Calculated properties

compound & system & functional & remark & result \\
\hline
a-SiO2 with 4.1 Si-CH3 groups/nm² & etch step (*O)2Si(CH3)2 + HF(g) + HF(g) → (*O)2SiF(CH3) + CH4(g) + HF(g) (HF replacing CH3, with a second HF as the proton's relay), Si center, neighbors before reaction O (1.64 Å), O (1.65 Å), C (1.84 Å) and C (1.85 Å), scission of the 1.85 Å bond, 1.45 nm² cell & r²SCAN+rVV10 & not checked against measurements; a better way to the gas may need less; may include the release of crowding strain; one patch of a glass that a learned potential made; one site of one small amorphous model & ΔE for desorbing both volatile reaction products 0.58 eV \\
aminated monoclinic HfO2(001), with 3.8 bridging NH2 and 3.8 bridging OH per nm² & etch step *Hf + *NH2 + HF(g) + NH3(g) → *Hf-F + NH3(g) + NH3(g) (HF turning NH2 into NH3, with NH3 as the proton's relay), 1.06 nm² cell & r²SCAN+rVV10 & not checked against measurements; a better way to the gas may need less; the surface is metastable, as it has a lower form & energy change on desorption of both gaseous products 1.70 eV \\
hydroxylated (0001) surface of α-Al2O3 with a bridging OH density of 15.3 nm⁻² & etch step *Al + *OH + HF(g) + NH3(g) → *Al-F + H2O(g) + NH3(g) (HF turning OH into H2O, with NH3 as the proton's relay), surface unit cell of 1.37 nm² & r²SCAN+rVV10 & not checked against measurements; a better way to the gas may need less; a surface atom is also pulled from its site & energy change on desorption of both gaseous products 1.75 eV \\
amorphous InGaZnO4 surface bearing 6.9 OH per square nanometre & etch step *Zn + *OH + HF(g) + H2O(g) → *Zn-F + H2O(g) + H2O(g) (HF turning OH into H2O, with H2O as the proton's relay, with its F going to Zn), surface unit cell of 1.16 nm² & r²SCAN+rVV10 & not checked against measurements; a better way to the gas may need less; one patch of a glass that a learned potential made; the surface is metastable, as it has a lower form & energy change on desorption of both gaseous products 2.42 eV \\